Formula, Space group, System, Functional, Largest long-lived d-shell local moment in the paramagnetic state [Bohr magnetons], Instantaneous d-shell moment (maximum over sites) [Bohr magnetons], Quasiparticle mass enhancement factor m*/mb
tetragonal Ta2FeCu, "P4/mmm, tetragonal", with the lattice vectors of Hf2FeCu, PBEsol+DMFT, 1.125, 1.974, 2.470